Simulation summary

Compound; System; Theory; Remark; Result
low-density amorphous InGaZnO4 (5.53 g/cm³); "O atom (of a hydroxyl; neighbours In at 2.19 Å (which has 6 O), In at 2.20 Å (6 O), Zn at 2.27 Å (4 O); H at 0.981 Å; 0.98 Å from the defect) at interstitial H (charge +1; as a hydroxyl; nearest metals In at 2.6 Å, In at 2.6 Å, Zn at 2.8 Å, Ga at 3.0 Å and Ga at 3.0 Å)"; r²SCAN; "such values missed their lab check; a learned potential made the glass"; "¹⁷O quadrupole coupling constant (C_Q) -5.54 MHz; electric field gradient asymmetry parameter 0.49"
amorphous oxide with a metal composition of In:Ga:Zn = 4:2:3; "O atom (bonded to 3 In and 1 Zn; 3.31 Å from the defect) at an O vacancy holding one H (charge +1; as H on metal; the missing O was bonded to 1 In, 1 Ga and 2 Zn; nearest metals Zn at 1.8 Å, Zn at 2.1 Å, In at 2.5 Å, Ga at 2.9 Å and Zn at 3.4 Å)"; r²SCAN; "such values missed their lab check; a learned potential made the glass; the sign means little, as η is near 1"; "¹⁷O quadrupole coupling constant (C_Q) -2.02 MHz; electric field gradient asymmetry parameter 0.91"
amorphous oxide with a metal composition of In:Ga:Zn = 1:4:1; "O atom (bonded to 3 Ga; 2.83 Å from the defect) at an O vacancy holding one H (charge +1; as H on metal; the missing O was bonded to 3 Ga; nearest metals Ga at 1.8 Å, Ga at 2.0 Å, Ga at 2.1 Å, Ga at 2.8 Å and Ga at 3.4 Å)"; LAK on r²SCAN geometries; "such values missed their lab check; a learned potential made the glass"; ¹⁷O quadrupole coupling constant (C_Q) 4.52 MHz
amorphous In-Ga-Zn oxide (In:Ga:Zn = 1:3:2); "O atom (bonded to 2 In and 1 Ga; 3.94 Å from the defect) at an O vacancy (charge +2; the missing O was bonded to 1 In and 2 Ga; nearest metals Ga at 2.2 Å, In at 2.6 Å, Ga at 3.0 Å, Zn at 3.4 Å and In at 3.5 Å)"; LAK on r²SCAN geometries; "such values missed their lab check; a learned potential made the glass; includes a lasting rearrangement of the glass"; ¹⁷O quadrupole coupling constant (C_Q) 5.20 MHz
indium gallium oxide (amorphous, 1 In per 1 Ga); O atom (bonded to 3 In and 1 Ga at 2.09 to 2.32 Å), non-defective cell, melt-quench realization 2; HSE06 on r²SCAN geometries; "such values missed their lab check; a learned potential made the glass"; ¹⁷O quadrupole coupling constant (C_Q) -1.76 MHz
gallium zinc oxide (amorphous, 5 Ga per 1 Zn); O atom (bonded to 3 Ga at 1.82 to 1.94 Å), non-defective cell, melt-quench realization 2; r²SCAN; "such values missed their lab check; a learned potential made the glass"; "¹⁷O quadrupole coupling constant (C_Q) 4.68 MHz; electric field gradient asymmetry parameter 0.78"
amorphous In-Ga oxide (In:Ga = 1:2); "O atom (bonded to 2 In and 2 Ga; 2.51 Å from the defect) at an O vacancy (charge 0; the missing O was bonded to 1 In and 2 Ga; nearest metals Ga at 1.6 Å, Ga at 1.7 Å, In at 2.2 Å, In at 3.3 Å and Ga at 3.5 Å)"; r²SCAN; "such values missed their lab check; a learned potential made the glass"; "¹⁷O quadrupole coupling constant (C_Q) 2.63 MHz; electric field gradient asymmetry parameter 0.77"
amorphous In-Ga-Zn oxide (In:Ga:Zn = 2:1:3); "O atom (bonded to 1 In, 1 Ga and 2 Zn; 2.98 Å from the defect) at interstitial H (charge +1; as a hydroxyl; nearest metals Zn at 2.4 Å, Zn at 2.4 Å, In at 2.7 Å, In at 2.8 Å and In at 2.8 Å)"; LAK on r²SCAN geometries; "such values missed their lab check; a learned potential made the glass; the sign means little, as η is near 1"; ¹⁷O quadrupole coupling constant (C_Q) -2.06 MHz